Computed values

Crystal & Space group & Theory & Heat of formation [eV atom⁻¹] \\
\hline
chalcopyrite CuBSe$_{2}$ & I-42d, #122 & r2SCAN & -0.19 \\